At the PBEsol (partly with r2SCAN force constants) + T-matrix and Boltzmann transport level, interstitial Ni in alpha-Al2O3 in R-3c (charge +2, 2 unpaired electrons, no free-carrier scattering, averaged over directions) (remark: the same calculation in r2SCAN missed its lab check on dopants that give free carriers; the defect's scattering is probably a little low; leaves out scattering by the defect's spin or reorientation) shows a number density of defects degrading the 300 K lattice thermal conductivity by 10% of 3.3e+19 cm⁻³ and a number density of defects degrading the 300 K lattice thermal conductivity by 50% of 5.5e+20 cm⁻³.
According to r2SCAN + T-matrix and Boltzmann transport, an Al dopant on a C site (Al_C) in zinc-blende SiC (charge state +1, 2 unpaired electrons, free-carrier scattering neglected) (remark: this method missed its lab check on dopants that give free carriers; the defect's scattering is probably a little low; leaves out scattering by the defect's spin or reorientation; may not be converged in the phonon mesh; rough, as its electronic state depends on the k-points) has a number density of defects degrading the 300 K lattice thermal conductivity by 10% of 1.6e+18 cm⁻³ and a number density of defects degrading the 300 K lattice thermal conductivity by 50% of 4e+19 cm⁻³.
At the HSE06 (partly with r2SCAN force constants) + T-matrix and Boltzmann transport level, a P dopant on an In site (P_In) in indium arsenide (InAs) (q = +2, no scattering by free electrons or holes) (remark: the same calculation in r2SCAN missed its lab check on dopants that give free carriers; the defect's scattering is probably a little low) shows a number density of defects degrading the 300 K lattice thermal conductivity by 10% of 1.6e+19 cm⁻³ and a number density of defects degrading the 300 K lattice thermal conductivity by 50% of 2.8e+20 cm⁻³.
According to r2SCAN + T-matrix and Boltzmann transport, a Sc dopant on a Zn site (Sc_Zn) in zinc indium gallium oxide (ZnInGaO4) in R3m, rhombohedral (ordered host, defect charge +1, carrier scattering of phonons omitted, direction-averaged) (remark: this method missed its lab check on dopants that give free carriers; the defect's scattering is probably a little low; the real, disordered material conducts heat much less well) has a number density of defects degrading the 300 K lattice thermal conductivity by 10% of 2.7e+20 cm⁻³.
According to PBEsol (partly with r2SCAN force constants) + T-matrix and Boltzmann transport, P on O's site in β-Ga2O3 in C2/m (threefold (two tetrahedral Ga neighbors) O site, charge +1, P relaxed off the site, no free-carrier scattering, averaged over directions) (remark: the same calculation in r2SCAN missed its lab check on dopants that give free carriers; the defect's scattering is probably a little low) has a number density of defects degrading the 300 K lattice thermal conductivity by 10% of 3.8e+19 cm⁻³ and a number density of defects degrading the 300 K lattice thermal conductivity by 50% of 7.6e+20 cm⁻³.
At the PBEsol (partly with r2SCAN force constants) + T-matrix and Boltzmann transport level, a vacancy on P's site in zinc-blende GaP in F-43m (charge +3, no free-carrier scattering) (remark: the same calculation in r2SCAN missed its lab check on dopants that give free carriers; the defect's scattering is probably a little low; a lower structure may have been missed; this charge state may not be the stable one) shows a number density of defects degrading the 300 K lattice thermal conductivity by 10% of 9.8e+17 cm⁻³ and a number density of defects degrading the 300 K lattice thermal conductivity by 50% of 1.7e+19 cm⁻³.
At the r2SCAN + T-matrix and Boltzmann transport level, a N dopant on an As site (N_As) in gallium arsenide (GaAs) (charge state q = 0) (remark: this method missed its lab check) shows a number density of defects degrading the 300 K lattice thermal conductivity by 10% of 2.4e+19 cm⁻³ and a number density of defects degrading the 300 K lattice thermal conductivity by 50% of 4.6e+20 cm⁻³.
At the HSE06 (partly with r2SCAN force constants) + T-matrix and Boltzmann transport level, interstitial Na (Na_i) in zinc-blende Ge0.5Si0.5 (ordered host, defect in charge state +1, excluding free-carrier scattering) (remark: the same calculation in r2SCAN missed its lab check on dopants that give free carriers; the real, disordered material conducts heat much less well) shows a number density of defects degrading the 300 K lattice thermal conductivity by 10% of 1.6e+19 cm⁻³ and a number density of defects degrading the 300 K lattice thermal conductivity by 50% of 2.8e+20 cm⁻³.
According to HSE06 (partly with r2SCAN force constants) + T-matrix and Boltzmann transport, interstitial Fe (Fe_i) in zinc-blende BN (q = +2, no scattering by free electrons or holes) (remark: the same calculation in r2SCAN missed its lab check on dopants that give free carriers; the defect's scattering is probably a little low; from a small supercell, whose images affect the defect strongly; rough, as a distortion around the defect is nearly unstable) has a number density of defects degrading the 300 K lattice thermal conductivity by 10% of 1.5e+18 cm⁻³ and a number density of defects degrading the 300 K lattice thermal conductivity by 50% of 2.2e+19 cm⁻³.
According to r2SCAN + T-matrix and Boltzmann transport, Ca on Ga's site in wurtzite GaN in P63mc (charge -1, no free-carrier scattering, averaged over directions) (remark: this method missed its lab check on dopants that give free carriers; the defect's scattering is probably a little low) has a number density of defects degrading the 300 K lattice thermal conductivity by 10% of 1e+19 cm⁻³ and a number density of defects degrading the 300 K lattice thermal conductivity by 50% of 1.3e+20 cm⁻³.
At the HSE06 (partly with r2SCAN force constants) + T-matrix and Boltzmann transport level, an Au dopant on an Al site (Au_Al) in aluminum nitride (AlN) (q = -2, w/o free-carrier scattering, directional avg.) (remark: the same calculation in r2SCAN missed its lab check on dopants that give free carriers; the defect's scattering is probably a little low; may not be converged in the phonon mesh; from a small supercell, whose images affect the defect strongly) shows a number density of defects degrading the 300 K lattice thermal conductivity by 10% of 2.4e+18 cm⁻³ and a number density of defects degrading the 300 K lattice thermal conductivity by 50% of 4.6e+19 cm⁻³.
According to PBEsol (partly with r2SCAN force constants) + T-matrix and Boltzmann transport, an Al dopant on an In site (Al_In) in bixbyite In2O3 in Ia-3, cubic (+2 charge state on the S6 indium site, excluding phonon scattering by free carriers) (remark: the same calculation in r2SCAN missed its lab check on dopants that give free carriers; the defect's scattering is probably a little low; rough, as an atom is too loosely held to be harmonic) has a number density of defects degrading the 300 K lattice thermal conductivity by 10% of 2.1e+19 cm⁻³ and a number density of defects degrading the 300 K lattice thermal conductivity by 50% of 3.7e+20 cm⁻³.
According to HSE06 (partly with r2SCAN force constants) + T-matrix and Boltzmann transport, an In dopant on a Hf site (In_Hf) in monoclinic HfO2 (q = -1, w/o free-carrier scattering, directional avg.) (remark: the same calculation in r2SCAN missed its lab check on dopants that give free carriers; the defect's scattering is probably a little low; the host's anharmonic force constants fit less well than usual) has a number density of defects degrading the 300 K lattice thermal conductivity by 10% of 2.3e+20 cm⁻³.
According to HSE06 (partly with r2SCAN force constants) + T-matrix and Boltzmann transport, an As dopant on a B site (As_B) in zinc-blende BP (charge state +1, 1 unpaired electron, free-carrier scattering neglected) (remark: the same calculation in r2SCAN missed its lab check on dopants that give free carriers; leaves out scattering by the defect's spin or reorientation; from a small supercell, whose images affect the defect strongly) has a number density of defects degrading the 300 K lattice thermal conductivity by 10% of 1.2e+18 cm⁻³ and a number density of defects degrading the 300 K lattice thermal conductivity by 50% of 2.8e+19 cm⁻³.
According to PBEsol (partly with r2SCAN force constants) + T-matrix and Boltzmann transport, Cl on P's site in zinc-blende AlP in F-43m (charge +2, no free-carrier scattering) (remark: the same calculation in r2SCAN missed its lab check on dopants that give free carriers; the defect's scattering is probably a little low) has a number density of defects degrading the 300 K lattice thermal conductivity by 10% of 5.5e+18 cm⁻³ and a number density of defects degrading the 300 K lattice thermal conductivity by 50% of 1.2e+20 cm⁻³.
At the PBEsol (partly with r2SCAN force constants) + T-matrix and Boltzmann transport level, a Li dopant on an In site (Li_In) in indium phosphide (InP) (q = -2, no scattering by free electrons or holes) (remark: the same calculation in r2SCAN missed its lab check on dopants that give free carriers; the defect's scattering is probably a little low; the change in the bonds probably reaches beyond the atoms calculated) shows a number density of defects degrading the 300 K lattice thermal conductivity by 10% of 3e+18 cm⁻³ and a number density of defects degrading the 300 K lattice thermal conductivity by 50% of 4.4e+19 cm⁻³.
At the HSE06 (partly with r2SCAN force constants) + T-matrix and Boltzmann transport level, an As dopant on a Zn site (As_Zn) in zinc oxide (ZnO) (q = +1, w/o free-carrier scattering, directional avg.) (remark: the same calculation in r2SCAN missed its lab check on dopants that give free carriers; the defect's scattering is probably a little low) shows a number density of defects degrading the 300 K lattice thermal conductivity by 10% of 6.2e+18 cm⁻³ and a number density of defects degrading the 300 K lattice thermal conductivity by 50% of 8.8e+19 cm⁻³.
At the r2SCAN + T-matrix and Boltzmann transport level, substitutional Cu (Cu_C) in C in Fd-3m, cubic (charge state -1, 2 unpaired electrons, free-carrier scattering neglected) (remark: this method missed its lab check on dopants that give free carriers; leaves out scattering by the defect's spin or reorientation; rough, as its spin state depends on the k-points) shows a number density of defects degrading the 300 K lattice thermal conductivity by 10% of 7.9e+17 cm⁻³ and a number density of defects degrading the 300 K lattice thermal conductivity by 50% of 1.3e+19 cm⁻³.
At the PBEsol (partly with r2SCAN force constants) + T-matrix and Boltzmann transport level, substitutional Ti (Ti_Ge) in Ge (charge state q = 0) (remark: the same calculation in r2SCAN missed its lab check; from a small supercell, whose images affect the defect strongly; the host's gap nearly or wholly closes in this functional) shows a number density of defects degrading the 300 K lattice thermal conductivity by 10% of 4.9e+18 cm⁻³ and a number density of defects degrading the 300 K lattice thermal conductivity by 50% of 1.1e+20 cm⁻³.
According to HSE06 (partly with r2SCAN force constants) + T-matrix and Boltzmann transport, a Ti dopant on a Sn site (Ti_Sn) in rutile SnO2 in P4_2/mnm, tetragonal (uncharged defects, mean over crystal directions) (remark: the same calculation in r2SCAN missed its lab check) has a number density of defects degrading the 300 K lattice thermal conductivity by 10% of 1e+20 cm⁻³.
According to HSE06 (partly with r2SCAN force constants) + T-matrix and Boltzmann transport, a Mo dopant on an Al site (Mo_Al) in aluminum arsenide (AlAs) (charge state +1, 2 unpaired electrons, free-carrier scattering neglected) (remark: the same calculation in r2SCAN missed its lab check on dopants that give free carriers; the defect's scattering is probably a little low; leaves out scattering by the defect's spin or reorientation) has a number density of defects degrading the 300 K lattice thermal conductivity by 10% of 3.9e+18 cm⁻³ and a number density of defects degrading the 300 K lattice thermal conductivity by 50% of 5.6e+19 cm⁻³.
At the r2SCAN + T-matrix and Boltzmann transport level, Zn on B's site in cubic BAs in F-43m (charge -1, no free-carrier scattering) (remark: this method missed its lab check on dopants that give free carriers) shows a number density of defects degrading the 300 K lattice thermal conductivity by 10% of 4.9e+17 cm⁻³ and a number density of defects degrading the 300 K lattice thermal conductivity by 50% of 5.5e+18 cm⁻³.
According to HSE06 (partly with r2SCAN force constants) + T-matrix and Boltzmann transport, As on O's site in MgO in Fm-3m (charge +1, 2 unpaired electrons, no free-carrier scattering) (remark: the same calculation in r2SCAN missed its lab check on dopants that give free carriers; the defect's scattering is probably a little low; leaves out scattering by the defect's spin or reorientation) has a number density of defects degrading the 300 K lattice thermal conductivity by 10% of 1.3e+19 cm⁻³ and a number density of defects degrading the 300 K lattice thermal conductivity by 50% of 2e+20 cm⁻³.
At the PBEsol (partly with r2SCAN force constants) + T-matrix and Boltzmann transport level, an Al dopant on a Zr site (Al_Zr) in m-ZrO2 (q = -1, w/o free-carrier scattering, directional avg.) (remark: the same calculation in r2SCAN missed its lab check on dopants that give free carriers; the defect's scattering is probably a little low; the host's anharmonic force constants fit less well than usual) shows a number density of defects degrading the 300 K lattice thermal conductivity by 10% of 8.5e+19 cm⁻³.